r2SCAN+rVV10 run on bare Ir(111), surface Ir atom (bonded to 9 Ir, and to C of the adsorbate; 0.2 Å above the adsorbate-free surface's top heavy atom) beside intact adsorbed COS, coverage 0.98 per nm² (remark: at best metastable, as a reacted form is lower) finished: min. Ir-Ir bond distance = 2.74 Å, largest bond length d(Ir–Ir) = 2.87 Å, substrate–adsorbate bond distance d(Ir–C) = 1.98 Å